Simulation summary

Formula	System	Theory	Remark	Result
aqueous acid attack by H3O⁺ on cluster-modeled low-k organosilicate (Si(CH3)F2-OSiH3) with hydrolytic Si-O bond rupture	3 additional explicit H₂O, etchant at 1 mol L⁻¹, associative reaction path	DLPNO-CCSD(T)/CBS//B3LYP-D4 plus ωB97M-V/SMD solvation	this method missed its lab check; the change with temperature is unreliable; probably too high, as the hydronium must stay beside the bond	log10 k (Eyring, per bond, k in s⁻¹, 80 °C, 1 M etchant) -4.5; log10 k (Eyring, per bond, k in s⁻¹, 160 °C, 1 M etchant) -3.2
rupture of the Si–N linkage of the Si(NH2)2-NH moiety in a ring-shaped silicon nitride model cluster, Si(NH2)2NH(SiH2NH)3, by the OH⁻ ion in water	3 additional explicit H₂O, etchant at 1 mol L⁻¹, associative reaction path	LC-ωPBE-D3(BJ)/SMD//B3LYP-D4	this method missed its lab check; the change with temperature is unreliable; ωB97M-V's Si-N barriers are far below those from measured etch rates	log10 k (Eyring, per bond, k in s⁻¹, 80 °C, 1 M etchant) 0.5
aqueous cleavage of the Si-O bond of Si(OH)3-OAs(OH)2 (a cluster model of arsenic-doped oxide) by two HF	explicit solvation by 3 extra waters, 1 molar etchant in preassociated form, associative channel	PBE0-D3(BJ)/SMD//B3LYP-D4	this method missed its lab check; the change with temperature is unreliable	log10(k_Eyring/s⁻¹) per bond at 80 °C with 1 mol/L pre-associated etchant 2.9
reaction of In(OH)F(H2O)–NHIn(OH)2(H2O) (model compound for InN) with HF and the H3O⁺ ion that cleaves the In–N linkage in water	microsolvated by 3 additional H2O, c(preassociated etchant) = 1 mol/L, entering ligand first adds to the metal center	r2SCAN-D4/SMD//B3LYP-D4	this method missed its lab check; the metal has fewer neighbors than in many solids, so may react far more easily than its film; the metal may hold too few waters; ωB97M-V's barriers on metals are below measured ones; forms with a further bridge, which can be much lower, were left out	log10(k_Eyring/s⁻¹) per bond at 25 °C with 1 mol/L pre-associated etchant -0.2